DFT results

a-InGaZnO4 (low density, 5.24 g/cc), O atom (bonded to 2 In and 2 Zn; 3.17 Å from the defect) at an O vacancy with one H 2.1 Å away (charge -1; as H on metal; the missing O was bonded to 2 Ga and 1 Zn; the metals nearest to the vacant site are Ga at 1.4 Å, Ga at 1.4 Å, Zn at 1.9 Å, Ga at 3.8 Å and In at 3.8 Å) / HSE06 on r2SCAN geometries (remark: such values missed their lab check; a learned potential made the glass; metals trap two of the electrons, and in HSE06 such forms are almost never as stable as charge +1) / quadrupole coupling C_Q of ¹⁷O 2.50 MHz
a-InZnO (In:Zn = 2:1), O atom (bonded to 4 In; 2.95 Å from the defect) at an O vacancy with one H 3.1 Å away (charge -1; as H on metal; the missing O was bonded to 3 In; the metals nearest to the vacant site are In at 1.5 Å, In at 2.1 Å, In at 2.4 Å, Zn at 2.4 Å and In at 3.6 Å) / HSE06 on r2SCAN geometries (remark: such values missed their lab check; a learned potential made the glass; it may ionize in a larger cell; metals trap two of the electrons, and in HSE06 such forms are almost never as stable as charge +1; includes a lasting rearrangement of the glass) / quadrupole coupling C_Q of ¹⁷O -2.18 MHz
amorphous In-Ga oxide (In:Ga = 3:1), O atom (bonded to 3 In and 1 Ga at 1.94 to 2.22 Å), defect-free, quenched sample 5 / HSE06 on r2SCAN geometries (remark: such values missed their lab check; a learned potential made the glass) / quadrupole coupling C_Q of ¹⁷O -1.51 MHz
a-InGaO (In:Ga = 1:5), O atom (neighbours Ga at 1.86 Å (which has 4 O), Ga at 1.91 Å (4 O), Ga at 2.03 Å (4 O); 1.69 Å from the defect) at an O vacancy (charge +2; the missing O was bonded to 3 Ga; nearest metals Ga at 2.2 Å, Ga at 2.3 Å, Ga at 2.3 Å, Ga at 3.4 Å and In at 3.4 Å) / DFT-r2SCAN (remark: such values missed their lab check; a learned potential made the glass) / quadrupole coupling C_Q of ¹⁷O 5.69 MHz / field-gradient asymmetry η 0.25
a-GaZnO (Ga:Zn = 2:1), O atom (bonded to 2 Ga and 1 Zn at 1.82 to 1.89 Å), quenched structure 5, no defects / HSE06 on r2SCAN geometries (remark: such values missed their lab check; a learned potential made the glass) / quadrupole coupling C_Q of ¹⁷O 5.48 MHz
a-InGaO (In:Ga = 1:2), O atom (bonded to 2 In and 1 Ga; 2.48 Å from the defect) at interstitial H (charge +1; as a hydroxyl; nearest metals Ga at 2.3 Å, Ga at 2.4 Å, In at 2.5 Å, Ga at 3.0 Å and In at 3.0 Å) / LAK on r2SCAN geometries (remark: such values missed their lab check; a learned potential made the glass) / quadrupole coupling C_Q of ¹⁷O -3.71 MHz
amorphous In-Ga-Zn oxide (In:Ga:Zn = 1:4:1), O atom (bonded to 3 Ga; 2.67 Å from the defect) at interstitial H (charge +1; as a hydroxyl; nearest metals Ga at 2.3 Å, In at 2.8 Å, Ga at 3.0 Å, Zn at 3.1 Å and Ga at 3.2 Å) / LAK on r2SCAN geometries (remark: such values missed their lab check; a learned potential made the glass; includes a lasting rearrangement of the glass) / quadrupole coupling C_Q of ¹⁷O 5.31 MHz
In-Ga-Zn oxide (amorphous, 1:2:1 metal atomic ratio), O atom (bonded to 2 In and 1 Ga; 2.51 Å from the defect) at an O vacancy (charge +2; the missing O was bonded to 1 In, 1 Ga and 2 Zn; nearest metals Ga at 2.5 Å, In at 2.6 Å, Zn at 2.6 Å, Zn at 3.4 Å and Ga at 3.5 Å) / HSE06 on r2SCAN geometries (remark: such values missed their lab check; a learned potential made the glass) / quadrupole coupling C_Q of ¹⁷O 6.09 MHz